{"compound": "K₃PaPb₂S₆", "space_group": "C2/m, monoclinic", "system": "at 300 K", "method": "r2SCAN+rVV10", "lattice thermal conductivity (a) [W/(m K)]": 1.5, "lattice thermal conductivity (b) [W/(m K)]": 1.4, "lattice thermal conductivity (c) [W/(m K)]": 1.0}
{"compound": "AgAsCa", "space_group": "P-62m, hexagonal", "method": "HSE06+SOC", "undoped conductivity over relaxation time (a, 300 K) [×10¹⁸ per Ω m s]": 0.31, "undoped conductivity over relaxation time (a, 600 K) [×10¹⁸ per Ω m s]": 1.1, "undoped conductivity over relaxation time (a, 900 K) [×10¹⁸ per Ω m s]": 2.0, "undoped conductivity over relaxation time (c, 300 K) [×10¹⁸ per Ω m s]": 1.2, "undoped conductivity over relaxation time (c, 600 K) [×10¹⁸ per Ω m s]": 3.6, "undoped conductivity over relaxation time (c, 900 K) [×10¹⁸ per Ω m s]": 5.7}
{"compound": "GaN", "space_group": "P42/mnm", "method": "HSE06 hybrid DFT", "electronic permittivity": 4.96, "refractive index": 2.23, "birefringence": 0.003, "reflectance below the gap": 0.145, "electronic polarisability [Å³ per formula unit]": 3.23, "expt.": "GaN (hexagonal, P63mc): electronic permittivity = 5.35 (298 K); GaN (wurtzite, P63mc): refractive index = 2.33 (visible range)"}
{"compound": "CuF₇Sb", "space_group": "Imma, orthorhombic", "method": "r2SCAN meta-GGA", "nearest neighbours (Cu–F) [Å]": 1.84, "nearest neighbours (Sb–F) [Å]": 1.86}
{"compound": "C8H8BF2LiN2O4", "space_group": "P21/m", "system": "electrons", "method": "r2SCAN+SOC", "remark": "The electrons are so heavy that they may hop rather than move in bands, which the calculation assumes", "Seebeck coefficient at 900 K (doping 1e+18 per cm³) [μV/K]": -769, "Seebeck coefficient at 900 K (doping 1e+19 per cm³) [μV/K]": -570, "Seebeck coefficient at 900 K (doping 1e+20 per cm³) [μV/K]": -371, "Seebeck coefficient at 900 K (doping 1e+21 per cm³) [μV/K]": -162}
{"compound": "MgZnS2", "space_group": "Pna21", "method": "r2SCAN meta-GGA", "remark": "signs depend on the cell's orientation", "piezoelectric stress coefficient (e15) [C/m²]": -0.18, "piezoelectric stress coefficient (e24) [C/m²]": -0.16, "piezoelectric stress coefficient (e31) [C/m²]": -0.21, "piezoelectric stress coefficient (e32) [C/m²]": -0.22, "piezoelectric stress coefficient (e33) [C/m²]": 0.41}
{"compound": "CrN₂Sc", "space_group": "R-3m, rhombohedral", "method": "r2SCAN meta-GGA", "mean on site force constant (Sc) [N/m]": 263, "mean on site force constant (Cr) [N/m]": 248, "mean on site force constant (N) [N/m]": 245}
{"compound": "HfOS", "space_group": "P2₁3, cubic", "method": "r2SCAN meta-GGA", "rms displacement along one axis at 0 K (Hf) [Å]": 0.028, "rms displacement along one axis at 0 K (O) [Å]": 0.053, "rms displacement along one axis at 0 K (S) [Å]": 0.045}
{"compound": "β-As₂BaZn₂", "space_group": "I4/mmm, tetragonal", "system": "holes in the valence band", "method": "HSE06+SOC", "Seebeck coefficient at 900 K (doping 1e+18 per cm³) [μV/K]": -34, "Seebeck coefficient at 900 K (doping 1e+19 per cm³) [μV/K]": 148, "Seebeck coefficient at 900 K (doping 1e+20 per cm³) [μV/K]": 184, "Seebeck coefficient at 900 K (doping 1e+21 per cm³) [μV/K]": 123}
{"compound": "AuO₃Se", "space_group": "P-1, triclinic", "system": "holes in the valence band", "method": "r2SCAN+SOC", "remark": "The undoped crystal's own electrons and holes change the coefficient by 10 μV/K or more up to 10¹⁸ per cm³ at 900 K, and the second set's often at heavier doping and lower temperature too. Those values hang on the gap, and on giving electrons and holes the same relaxation time. r2SCAN usually makes a gap too narrow. HSE06 gives these bands a gap of 2.17 eV", "Seebeck coefficient at 300 K (doping 1e+18 per cm³) [μV/K]": 698, "Seebeck coefficient at 300 K (doping 1e+19 per cm³) [μV/K]": 500, "Seebeck coefficient at 300 K (doping 1e+20 per cm³) [μV/K]": 303, "Seebeck coefficient at 300 K (doping 1e+21 per cm³) [μV/K]": 125}
{"compound": "Ba2ZnTeO6", "space_group": "Fm-3m", "system": "electrons", "method": "r2SCAN+SOC", "Seebeck coefficient at 900 K (doping 1e+18 per cm³) [μV/K]": -455, "Seebeck coefficient at 900 K (doping 1e+19 per cm³) [μV/K]": -262, "Seebeck coefficient at 900 K (doping 1e+20 per cm³) [μV/K]": -101}
{"compound": "Ga₃MgRh₄", "space_group": "R-3m, rhombohedral", "method": "r2SCAN meta-GGA", "plasma energy (a) [eV]": 4.7, "plasma energy (c) [eV]": 4.5}